## initially bare Ge(100), with buckled dimers (p(2×2)), after adsorbing 9.4 N per nm², 1.28 nm² cell
rev-vdW-DF2//r²SCAN+rVV10 results
remark: a rebuilt layer, which a real surface needn't reach; r2SCAN+rVV10 missed its lab check on level shifts
ΔV_vac relative to the unmodified surface, referenced to the bulk-like potential in the slab interior: -0.03 eV

## GaN(10-10) with one F on each top Ga and one H on each top N, after 2.0 N per nm² are each replaced by 3 F, surface area of 0.99 nm² per cell
RPBE//r²SCAN+rVV10 results
remark: a rebuilt layer, which a real surface needn't reach
ΔV_vac relative to the unmodified surface, referenced to the bulk-like potential in the slab interior: 0.81 eV

## α-quartz SiO2(0001) with 9.7 geminal silanols per nm², after replacing 9.7 OH per nm² by Cl, 1.44 nm² cell
HSE06//r²SCAN+rVV10 results
remark: a rebuilt layer, which a real surface needn't reach
ΔV_vac relative to the unmodified surface, referenced to the bulk-like potential in the slab interior: 0.45 eV

## Si(111) surface, reconstructed (2×2) with adatoms and rest atoms and initially bare, after adsorbing 2.0 HBr per square nanometre, surface area of 1.53 nm² per cell
RPBE//r²SCAN+rVV10 results
remark: a rebuilt layer, which a real surface needn't reach; r2SCAN+rVV10 missed its lab check on level shifts
ΔV_vac relative to the unmodified surface, referenced to the bulk-like potential in the slab interior: 0.25 eV